First-principles data

the first transition state in the aqueous cleavage of the Si-O bond of Si(OH)3-OSi(OH)3 (a cluster model of SiO2) by HF2⁻, 6 further explicit waters, etchant at 1 mol/L, associative path; at this point: Si-F forms by ωB97M-V/SMD//B3LYP-D4 -> Si-O Wiberg bond order (bond to the leaving group) 0.67, intrinsic atomic orbital charge on the central Si 1.90 e, intrinsic atomic orbital charge on the leaving O -1.02 e, Si-F Wiberg bond order (forming bond) 0.23
second transition state in the aqueous cleavage of the Si-O bond of SiH-O at a corner of the cage Si4O6, whose other corners bear H (a cluster model of hydrogen silsesquioxane) by H3PO4, 3 further explicit waters, etchant at 1 mol/L, associative path; at this point: Si-O breaks and 2 H transfers by ωB97M-V/SMD//B3LYP-D4 -> Si-O Wiberg bond order (bond to the leaving group) 0.44, intrinsic atomic orbital charge on the central Si 1.58 e, intrinsic atomic orbital charge on the leaving O -1.00 e
second intermediate in the aqueous cleavage of the Si-O bond of Si(OH)3-OAs(OH)2 (a cluster model of arsenic-doped oxide) by water (helped by H3PO4), 3 further explicit waters, etchant at 1 mol/L, associative path; at this point: adduct by ωB97M-V/SMD//B3LYP-D4 -> Si-O Wiberg bond order (bond to the leaving group) 0.41, intrinsic atomic orbital charge on the central Si 1.88 e, intrinsic atomic orbital charge on the leaving O -0.78 e
second intermediate in the aqueous cleavage of the Si-O bond of Si(OH)2-O in the ring Si(OH)2O(Si(OH)2O) (a cluster model of strained SiO2) by water (helped by H3PO4), 3 further explicit waters, etchant at 1 mol/L, associative path; at this point: adduct by ωB97M-V/SMD//B3LYP-D4 -> Si-O Wiberg bond order (bond to the leaving group) 0.59, intrinsic atomic orbital charge on the central Si 1.88 e, intrinsic atomic orbital charge on the leaving O -1.02 e
third transition state in the aqueous cleavage of the Si-O bond of Si(OH)F2-OSi(OH)3 (a cluster model of SiO2) by water, 3 further explicit waters, in pure water, associative path; at this point: H transfer by ωB97M-V/SMD//B3LYP-D4 -> Si-O Wiberg bond order (bond to the leaving group) 0.45, intrinsic atomic orbital charge on the central Si 1.97 e, intrinsic atomic orbital charge on the leaving O -0.93 e
Si(CH<sub>3</sub>)<sub>2</sub>(OH)–OH in an aqueous environment, unreacted, with the bond to be attacked shown as a dash by ωB97M-V/SMD//B3LYP-D4 -> Si-O Wiberg bond order (bond to the leaving group) 0.74, intrinsic atomic orbital charge on the central Si 1.74 e, intrinsic atomic orbital charge on the leaving O -0.92 e, HOMO energy -10.526 eV, LUMO energy (may be a diffuse state) 0.818 eV
third intermediate in the aqueous cleavage of the Si-O bond of Si(OH)3-OGa(OH)2(H2O) (a cluster model of a silicate of Ga) by water (helped by H3PO4), 3 further explicit waters, etchant at 1 mol/L, associative path; at this point: adduct by ωB97M-V/SMD//B3LYP-D4 -> Si-O Wiberg bond order (bond to the leaving group) 0.42, intrinsic atomic orbital charge on the central Si 1.88 e, intrinsic atomic orbital charge on the leaving O -0.82 e
aqueous Si(CH3)-O at a corner of the cage Si4O6, whose other corners bear H, unreacted, with the bond to be attacked shown as a dash by ωB97M-V/SMD//B3LYP-D4 -> Si-O Wiberg bond order (bond to the leaving group) 0.70, intrinsic atomic orbital charge on the central Si 1.81 e, intrinsic atomic orbital charge on the leaving O -1.01 e, HOMO energy -11.878 eV, LUMO energy (may be a diffuse state) 0.880 eV